First-principles data

Task: estimate the r2SCAN meta-GGA result for Y2MgCu2 (Immm).
Answer: field gradient Vzz (Cu) 4.00 ×10²¹ V/m², field gradient's asymmetry (Cu) 0.12, quadrupole coupling size (Cu) 21.3 MHz and highest NQR line (Cu) 10.7 MHz

Task: estimate the r²SCAN+rVV10 result for LiAgAl2Te4 (#82).
Answer: bulk modulus 40 GPa